First-principles data

the LiTi4N5 (31-2) surface [C2/m, no. 12] was studied in r2SCAN, where its surface energy per unit area equals 1.34 J/m2. Within r2SCAN, the SrSmGa3O7 (221) surface [Cmm2, no. 35] is found to have a surface energy per unit area of 1.14 J/m2. Within RPBE, the (105) surface of Ga2SbTe3 [Immm] (remark: perhaps lowered by a distortion) is found to have a surface energy per unit area of 0.05 J/m2. Within r2SCAN, the (100) surface of La3SbI3 [I4132] is found to have a surface energy per unit area of 0.34 J/m2. the theta-CuGa2 (100) surface was studied in r2SCAN, where its surface energy per unit area equals 0.96 J/m2. Within r²SCAN+rVV10, the Ba3Bi4O12 (100) surface [Im-3m, no. 229] is found to have a surface energy per unit area of 0.89 J/m2. Within r2SCAN, the CuZn2AlSe4 (102) surface [I-42m, no. 121] is found to have a surface energy per unit area of 0.49 J/m2. Within r²SCAN+rVV10, the (110) surface of BeIn2GeN4 [Pmn21] is found to have a surface energy per unit area of 1.54 J/m2. Within r2SCAN, the Zr4CuP (102) surface [P4/mcc, no. 124] is found to have a surface energy per unit area of 1.92 J/m2. Within r²SCAN+rVV10, the CaLa2Bi2 (100) surface [P4/mbm, no. 127] is found to have a surface energy per unit area of 0.81 J/m2. the BaAs2P (001) surface [C2/m, no. 12] was studied in r2SCAN, where its surface energy per unit area equals 0.36 J/m2. Within r2SCAN, the WRh (111) surface [Pmma, no. 51] is found to have a surface energy per unit area of 2.95 J/m2. Within r2SCAN, the Y17Bi6ScO36 (010) surface [P1, no. 1] is found to have a surface energy per unit area of 0.99 J/m2. Within r²SCAN+rVV10, the Sr4Zr3TiO12 (110) surface [I4mm, no. 107] is found to have a surface energy per unit area of 1.38 J/m2. The (010) surface of LiGaSe2 [Pna21] was studied in r²SCAN+rVV10, where its surface energy per unit area equals 0.51 J/m2. Within r2SCAN, the (331) surface of LiMgCuAl [F-43m] is found to have a surface energy per unit area of 1.07 J/m2. Within r2SCAN, the perovskite TmVO3 (201) surface (remark: may be polar) is found to have a surface energy per unit area of 1.70 J/m2. the YZrBi (001) surface [I4/mmm, no. 139] was studied in r²SCAN+rVV10, where its surface energy per unit area equals 0.96 J/m2. The (101) surface of Cu2BeSiTe4 [I-42m] was studied in r2SCAN, where its surface energy per unit area equals 0.39 J/m2. The (110) surface of Y3SnC [Pm-3m] was studied in r2SCAN, where its surface energy per unit area equals 1.32 J/m2. the Cs3GeSe3 (100) surface [C2/c, no. 15] was studied in r²SCAN+rVV10, where its surface energy per unit area equals 0.31 J/m2. Within r²SCAN+rVV10, the Cd3ZnTe4 (110) surface [I-42m, no. 121] is found to have a surface energy per unit area of 0.39 J/m2. the Nb4Fe4Si7 (100) surface [I4/mmm, no. 139] was studied in r2SCAN, where its surface energy per unit area equals 2.16 J/m2. Within r2SCAN, the Ca2Ir (100) surface [I4/mcm, no. 140] is found to have a surface energy per unit area of 0.75 J/m2.